ωB97M-V//ωB97X-D3(BJ) predicts that the gas-phase pre-insertion complex of SiCl(CH$_3$)$_3$ and GeH$_2$ leading to CH$_3$Si(CH$_3$)$_2$GeH$_2$Cl (S = 0) (remark: not checked against measurements) has a H$_{rel}$ (298 K, separated reactants as zero) of -41.3 kJ mol⁻¹.

HISS gives N replacing O, plus added H, near the interface of an amorphous SiO$_2$ layer on amorphous InGaZnO$_4$ (within non-crystalline InGaZnO$_4$, 1.3 Å from interface no. 1) (remark: one site in one model; a metastable level in HSE06; the passivant doesn't stay bonded at the defect; its depth differs with its charge; the same calculation in HSE06 missed its lab check) an E$_t$ − E$_v$ (+2/+1), a-InGaZnO$_4$ of 1.42 eV and an E$_t$ − E$_v$ (+1/0), a-InGaZnO$_4$ of 2.06 eV.

r2SCAN+rVV10 predicts that a (10$\bar{1}$0)-cut slab of B4 (wurtzite, P63mc) ZnO with 6 cationic layers and vacuum on both sides (2×1 cell, bare faces, 1 gallium in place of zinc and 1 nitrogen in place of oxygen per 34 Å² cell, dopants in the second cation layer) (remark: not checked against measurements; the k-mesh can miss a band edge) has an ionization energy of the surface near the dopants of 5.69 eV, an IP (far surface) of 5.85 eV, an EA (surface nearest the dopants) of 4.63 eV, an E$_{EA}$ at the face opposite the dopant side of 4.79 eV and a theoretical E$_{gap}$ (counting any surface states) of 1.06 eV.

r2SCAN+rVV10 gives the reaction F(g) → F(surface) on HfN(100) + 2.5 F/nm² (adsorbed on the bare surface) (0.81 nm² surface cell) (remark: not checked against measurements) a mean energy of reaction for building up this coverage from zero of -6.39 eV.

rev-vdW-DF2 gives CH$_3$CH$_2$OH on the TMM-covered Ru(0001) surface (2.9 TMM nm⁻²) (1.02 nm² cell, tmm: trimethylenemethane) a q$_{ads}$ (Bader) of -0.01 e, a ΔΦ$_{ads}$ of -0.46 eV and a wavenumber of the stiffest harmonic adsorbate mode of 3655 cm^-1.

PBE0-D3(BJ) on r2SCAN+rVV10 geometries gives one HF molecule in a-GeSe$_2$ (at the bottleneck of one simulation cell, centered 2.61 Å from the nearest atom of the unperturbed glass, shortest guest–host contact H···Se 2.14 Å) (remark: not checked against measurements; a learned potential made the glass) a permeation activation energy E$_P$ (maximum along the most favorable pathway through the glass, measured from the free gas) of 0.05 eV and a bottleneck energy of the easiest diffusion path through the glass, relative to the most stable site of 0.38 eV.

r2SCAN predicts that an O atom (bonded to 2 Ga and 1 Zn; 2.87 Å from the defect) at interstitial H (charge -1; as a hydroxyl; nearest metals Zn at 2.5 Å, Ga at 2.5 Å, Zn at 2.6 Å, Ga at 2.8 Å and Ga at 3.0 Å) in amorphous ternary oxide containing gallium and zinc in a mole ratio of 5 to 1 (remark: such values missed their lab check; a learned potential made the glass; metals trap two of the electrons) has a C_Q(¹⁷O) of 5.57 MHz and an asymmetry η$_Q$ of the quadrupole coupling tensor of 0.67.

RPBE//rev-vdW-DF2 predicts that the CH$_3$CH$_2$I adsorbate on molybdenum (110) with ethylbenzene preadsorbed at an areal density of 1.7 nm⁻² (1.75 nm² cell, PhEt: ethylbenzene) (remark: the same calculation in rev-vdW-DF2 missed its lab check on clean surfaces; the search may have missed a lower arrangement of the layer) has an energy of adsorption (negative = exothermic) of -0.24 eV.